DFT results

According to transition-state theory on optB88-vdW//r2SCAN+rVV10, the reaction MoCl5 → MoCl4* + Cl* at a full inhibitor layer of 1,3-diisopropylimidazol-2-ylidene (bound by IiPr → C9H15N2* + ½ H2; 1.3 per nm²) on bare W(110) surface (cell footprint 1.48 nm², gas pressure set to 10 Pa) (remark: not checked against measurements; an unconfirmed saddle; other bonds change too; the inhibitors move aside, over an unknown barrier; with estimated vibrations) has a log10 of the back-reaction rate constant in s⁻¹ at 400 °C of 8.9.

According to r2SCAN-D4//ωB97X-D3(BJ), the gas-phase electron-impact dissociative ionization e + CF₂ClI → CFClI⁺ + F + 2e has a thermochemical threshold at 0 K of 12.59 eV.

At the HSE06 level, wurtzite GaN with Y on 33.3% of the cation sites (stress-free, one quasi-random Ga32Y16N48 cell, single domain) (remark: the same calculation in r2SCAN+rVV10 missed its lab check) shows a piezoelectric tensor component d33 of 16.0 pm/V, a piezoelectric tensor component d31 of -6.8 pm/V, a piezoelectric tensor component d15 of -5.1 pm/V and a thin-film piezoelectric coefficient d33,f along c, substrate-clamped of 8.62 pm/V.

According to HSE06 + one-dimensional multiphonon theory, the complex formed by a Be substitutional on Al and an Al monovacancy in wurtzite AlN (P6₃mc, no. 186) (overall spin moment 1 μB when the defect charge is -1, 0 μB when it is -2) (remark: the spin is unsure; may be a broken-symmetry spin state; the pair isn't bound at some charges; from an extrapolated curve; other routes probably dominate; such values missed their lab check badly, and real capture can be far faster) has a hole capture cross-section σ_p at room temperature via direct multiphonon emission, defect charge q = -2 before capture of 8.4e-21 cm², a hole capture cross-section σ_p at 150 K via direct multiphonon emission, defect charge q = -2 before capture of 1.1e-20 cm², a hole capture cross-section σ_p at 450 K via direct multiphonon emission, defect charge q = -2 before capture of 1.3e-20 cm², a hole trapping coefficient at room temperature via direct multiphonon emission, trap charge state -2 prior to capture of 7.8e-14 cm³/s and a thermal activation energy of σ_p near 300 K, hole capture by the defect in charge state -2 of 0.01 eV.

At the rev-vdW-DF2 level, the reaction cyclo[CH2CH2CH2CH2CH]* → cyclo[CH2CH2CH2CHCH]* + H* on Co(0001) shows a carbon-hydrogen distance in the activated complex (bond being broken) of 1.44 Å, a transition-state imaginary-mode wavenumber with immobile slab atoms, sign dropped of 759 cm^-1, a net QTAIM charge on the adsorbate in the transition state of -0.33 e and an E_ZPE(TS) − E_ZPE(IS) of -0.11 eV.

According to r²SCAN, carbon substituted for silicon at the (110) twin boundary in MnP-structured NiSi (solute replacing Si at 1.0 Å from the GB plane, coverage of 1 atom per 0.68 nm²) (remark: not checked against measurements) has a segregation energy from substitutional solution in the NiSi bulk (negative when the solute is bound) of -0.39 eV.

According to PBE0-D3(BJ)//ωB97X-D3(BJ), gaseous MgF2 (name: magnesium difluoride) has a vertical IP of 12.87 eV.

According to PBEsol ΔSCF on r2SCAN+rVV10 geometries, a C atom (in C5H9N2, which has no bond to the surface; bonded to 3 H and N; one of 2 alike) of reacted 1,3-dimethylimidazol-2-ylidene (turned into C5H9N2 (with H from the slab, with no bond to the surface)) on α-cristobalite SiO2(101) with 4.9 single silanols per nm² (coverage 0.61 per nm²) (remark: not checked against measurements; other products may be lower) has a core-level C 1s binding-energy shift (relative to C bonded to 3 H and N in gaseous IMe) of 0.62 eV.

At the DD-PBE0 level, O_i in a-In-Ga-Zn-O (In:Ga:Zn = 10:1:1) (E_F = E_CBM, μ = ½E(O₂)) (remark: a learned potential made the glass; not checked against measurements, and a related check on crystals missed) shows a formation energy spread (1σ) over sites at charge 0 of 0.18 eV and a formation energy spread (1σ) over sites at charge -2 of 0.36 eV.

According to HSE06 (partly with r2SCAN force constants) + T-matrix and Boltzmann transport, a W substitutional on Al in sapphire (Al₂O₃) (neutral defect with 3 unpaired electrons, concentration 1 × 10²⁰ cm⁻³, directionally averaged) (remark: the same calculation in r2SCAN missed its lab check; leaves out scattering by the defect's spin or reorientation; may not be converged in the phonon mesh) has a phonon thermal conductivity at room temperature with mean free paths limited to 20 nm by boundary scattering of 10.4 W/m·K, a phonon thermal conductivity at room temperature with mean free paths limited to 100 nm by boundary scattering of 15.1 W/m·K and a phonon thermal conductivity at room temperature with mean free paths limited to 1000 nm by boundary scattering of 20.6 W/m·K.

According to HSE06, a substitutional Re atom in diamond cubic Si (remark: spin-orbit coupling matters here, and is left out; less sure for a partly filled d or f shell) has a (0/1−) thermodynamic transition level above the valence band edge of 0.45 eV and a (0/1−) thermodynamic transition level below the conduction band edge of 0.69 eV. Measurements on Si (Fd-3m) find a defect level below the conduction band of 0.07 eV (single crystal, for Re, acceptor, DLTS).

According to RPBE//rev-vdW-DF2, MoF* dissociation to Mo* and F* on Mo(110) at a preadsorbed C coverage of 8.9 nm⁻² (simulation cell of 1.12 nm² in the surface plane) (remark: this method puts whole depositions too far uphill; the surface itself rearranges; the layer rearranges into a higher form than its reference, and a lower one may exist; the layer rearranges into a lower form than its reference; the layer has a lower arrangement that the search missed; may include a further rebuilding of the surface) has a reaction energy E_rxn, non-interacting separate adsorbates of -0.40 eV.

According to HISS, the O-site Cl dopant in a-InGaZnO₄ (3 K/ps quench) (Fermi level at E_c, reference states 1/2 Cl₂ and 1/2 O₂, first shell of the O site before defect formation: Zn 2.02 Å, In 2.07 Å, Zn 2.10 Å, In 2.12 Å) (remark: a learned potential made the glass; not checked against measurements; one site in one model; includes a lasting rearrangement of the glass) has an energy of formation for charge state +1 of 2.08 eV.

At the r2SCAN+rVV10//rev-vdW-DF2 level, N₂ on the Al/Co-terminated (110) surface of CoAl (remark: the same calculation in rev-vdW-DF2 missed its lab check; the slab's lower magnetic state isn't used) shows an adsorption energy, with more negative values meaning stronger binding of -1.07 eV and a ΔE_form (ref. NH₃(g) and H₂(g)) of 0.92 eV.

According to scalar-relativistic CCSD(T), a single gas-phase pair of neutral F and Rb atoms (lowest-energy state found, with respect to the isolated atoms) (remark: not checked against measurements) has an energy relative to the separated atoms at R = 1.6 Å of 0.069 eV and an energy relative to the separated atoms at R = 1.8 Å of -3.137 eV.

At the r2SCAN+rVV10 level, the Pt(001)/P4mm-PbTiO₃(001)/Pt(001) junction in short circuit (25 cation planes thick, ending in TiO2, fcc Pt strained to fit the film, abrupt single-domain model, planes counted from the interface that the polarization points away from) (remark: not checked against measurements) shows an out-of-plane polar offset Δz(cation–anion) at cation plane 7 of 0.33 Å, an out-of-plane polar offset Δz(cation–anion) at cation plane 8 of 0.45 Å, an out-of-plane polar offset Δz(cation–anion) at cation plane 9 of 0.33 Å, an out-of-plane polar offset Δz(cation–anion) at cation plane 10 of 0.45 Å, an out-of-plane polar offset Δz(cation–anion) at cation plane 11 of 0.33 Å and an out-of-plane polar offset Δz(cation–anion) at cation plane 12 of 0.45 Å.